DFT results

Within MACE-MPA-0 (machine-learned potential), rhombohedral Ca3V2O6 (space group No. 167) is found to have an elastic stiffness coefficient c44 of 30.37 GPa, a VRH Poisson's ratio of 0.316, a longitudinal sound velocity vl (polycrystalline) of 6.594 km/s, a shear sound speed (polycrystalline) of 3.421 km/s and a θD^el of 493.8 K. Within MACE-MPA-0 (machine-learned potential), rhombohedral BaGeS2O8 (space group No. 166) is found to have an elastic stiffness coefficient c44 of 6.99 GPa, a VRH Poisson's ratio of 0.367, a longitudinal sound velocity vl (polycrystalline) of 4.288 km/s, a shear sound speed (polycrystalline) of 1.968 km/s and a θD^el of 276.9 K. Within HSE06 hybrid DFT, trigonal La2Au6Al (space group No. 164) is found to have an elastic stiffness coefficient c44 of 30.95 GPa, a VRH Poisson's ratio of 0.390, a longitudinal sound velocity vl (polycrystalline) of 3.131 km/s, a shear sound speed (polycrystalline) of 1.329 km/s and a θD^el of 160.2 K. Mg2GaN (space group R-3m) was studied in PET-OMat-S (machine-learned potential), where its elastic stiffness coefficient c44 equals 16.79 GPa, its VRH Poisson's ratio equals 0.262, its longitudinal sound velocity vl (polycrystalline) equals 5.585 km/s, its shear sound speed (polycrystalline) equals 3.171 km/s and its θD^el equals 418.0 K. rhombohedral Zn2HfGeO6 (space group No. 146) was studied in SevenNet-0 (machine-learned potential), where its elastic stiffness coefficient c44 equals 66.44 GPa, its VRH Poisson's ratio equals 0.336, its longitudinal sound velocity vl (polycrystalline) equals 6.112 km/s, its shear sound speed (polycrystalline) equals 3.040 km/s and its θD^el equals 456.0 K. Within PET-OMat-S (machine-learned potential), rhombohedral Mn2Co4AlSn (space group No. 166) (using the Mn2Co4AlGe cell parameters) is found to have an elastic stiffness coefficient c44 of 99.29 GPa, a VRH Poisson's ratio of 0.296, a longitudinal sound velocity vl (polycrystalline) of 6.666 km/s, a shear sound speed (polycrystalline) of 3.588 km/s and a θD^el of 526.2 K. cubic CsNa2As (space group No. 225) was studied in DFT-LDA, where its elastic stiffness coefficient c44 equals 3.60 GPa and its VRH Poisson's ratio equals 0.359. rhombohedral Ta3Ti5 (space group No. 155) was studied in MACE-MPA-0 (machine-learned potential), where its elastic stiffness coefficient c44 equals 39.49 GPa, its VRH Poisson's ratio equals 0.404, its longitudinal sound velocity vl (polycrystalline) equals 4.236 km/s, its shear sound speed (polycrystalline) equals 1.700 km/s and its θD^el equals 219.7 K. Within PET-MAD-S 1.6 (machine-learned potential), tetragonal Zr2GeP3 (space group No. 115) is found to have an elastic stiffness coefficient c44 of 43.46 GPa, a VRH Poisson's ratio of 0.259, a longitudinal sound velocity vl (polycrystalline) of 5.994 km/s, a shear sound speed (polycrystalline) of 3.416 km/s and a θD^el of 436.3 K. tetragonal V5W3 (space group No. 123) was studied in PET-OMAD-S (machine-learned potential), where its elastic stiffness coefficient c44 equals 27.80 GPa, its VRH Poisson's ratio equals 0.408, its longitudinal sound velocity vl (polycrystalline) equals 4.716 km/s, its shear sound speed (polycrystalline) equals 1.859 km/s and its θD^el equals 260.7 K. tetragonal Ba2IrO4 (space group No. 139) was studied in SevenNet-l3i5 (machine-learned potential), where its elastic stiffness coefficient c44 equals 37.77 GPa, its VRH Poisson's ratio equals 0.315, its longitudinal sound velocity vl (polycrystalline) equals 4.653 km/s, its shear sound speed (polycrystalline) equals 2.419 km/s and its θD^el equals 320.0 K. Within PET-MAD-S 1.6 (machine-learned potential), tetragonal ZrSi5C6 (space group No. 115) (remark: doubtful: the cell is unstable against strain in DFT) is found to have an elastic stiffness coefficient c44 of 88.97 GPa, a VRH Poisson's ratio of 0.265, a longitudinal sound velocity vl (polycrystalline) of 9.544 km/s, a shear sound speed (polycrystalline) of 5.396 km/s and a θD^el of 797.4 K. trigonal CdHgZnSe3 (space group No. 156) was studied in DFT-LDA, where its elastic stiffness coefficient c44 equals 10.48 GPa, its VRH Poisson's ratio equals 0.404, its longitudinal sound velocity vl (polycrystalline) equals 3.553 km/s, its shear sound speed (polycrystalline) equals 1.426 km/s and its θD^el equals 163.6 K. Within MACE-MPA-0 (machine-learned potential), trigonal SrPbTeO6 (space group No. 149) is found to have an elastic stiffness coefficient c44 of 31.20 GPa, a VRH Poisson's ratio of 0.294, a longitudinal sound velocity vl (polycrystalline) of 4.656 km/s, a shear sound speed (polycrystalline) of 2.515 km/s and a θD^el of 331.5 K. Within PET-OMat-S (machine-learned potential), tetragonal Fe7AlN2 (space group No. 123) is found to have an elastic stiffness coefficient c44 of 46.97 GPa, a VRH Poisson's ratio of 0.310, a longitudinal sound velocity vl (polycrystalline) of 5.603 km/s, a shear sound speed (polycrystalline) of 2.938 km/s and a θD^el of 444.4 K. trigonal ordered In0.5Al0.5WO4 (space group No. 164) was studied in MACE-MPA-0 (machine-learned potential), where its elastic stiffness coefficient c44 equals 24.01 GPa, its VRH Poisson's ratio equals 0.212, its longitudinal sound velocity vl (polycrystalline) equals 4.121 km/s, its shear sound speed (polycrystalline) equals 2.491 km/s and its θD^el equals 316.0 K.